Calculations on the (100) surface plane of SrAg₂Bi₂ [P4/nmm] (4.7 Å thin film) with DFT-LDA yield a density of states within about 0.2 eV of the Fermi level of 0.297 states/eV per atom.

With PET-MAD-S 1.6 (machine-learned potential), we obtain for the (010) surface plane of Hf₄NbC₂N₃ [Cm] (4.5 Å thin film) a surface energy of 1.75 J/m2.

With r²SCAN, we obtain for neutral As_{Al} (site 1 of 2) in ordered Ga₀.₇₅Al₀.₂₅As₀.₁₂₅Sb₀.₈₇₅ [P3m1] (48-atom supercell, referenced to the pure elements) a formation energy of 1.71 eV.

Calculations on Sn_{In} in CaAu₂In [P6₃/mmc] (1 of 8 replaced) with GGA-PBEsol (remark: doubtful) yield a substitution energy of 0.01 eV.